Computed values

clean anatase TiO₂(101), Hf atom (bonded to 4 I, and to 2 O of the surface) of intact adsorbed HfI4, coverage 0.86 per nm² by r²SCAN+rVV10 → d_min(Hf–I) 2.80 Å, maximum Hf–I bond length 2.94 Å, adsorbate–substrate bond distance d(Hf–O) 2.07 Å, height h above the top non-H atom of the adsorbate-free slab 1.5 Å